NaRh2As2 (No. 62) by r2SCAN+rVV10 → net magnetic moment 0.00 μB per atom
NaAgBr2 (No. 166) by DFT-PBE → net magnetic moment 0.00 μB per atom
CaTiF6 (No. 225) by DFT-PBE → shear modulus 24 GPa, Young's modulus 63 GPa
Rb2HgF4 (No. 139) by r2SCAN+rVV10 → density 5.26 g/cm³, energy above competing phases 12 meV/atom, cohesive energy 3.26 eV/atom
NaBaAs (No. 62) by DFT (r2SCAN) → electronic permittivity by r2SCAN 7.84
Y4Ag4O9 (No. 160) by DFT (r2SCAN) → volume 15.3 Å³ per atom
CsSrRu4As4 (No. 123) by r2SCAN+rVV10 → net magnetic moment 0.00 μB per atom
K3Cr4F12 (Pm) by r2SCAN+U → volume 14.4 Å³ per atom
AcAlF6 (No. 129) by r2SCAN+rVV10 → volume 14.7 Å³ per atom
ordered TlI0.25Cl0.75 (No. 160) by r2SCAN+rVV10 → formation energy -1.02 eV per atom
Rb2NdScSe4 (No. 164) by r2SCAN+rVV10 → density 4.72 g/cm³
LaCuCdAs2 (P3m1) by hybrid DFT (HSE06) → calculated least direct gap 1.25 eV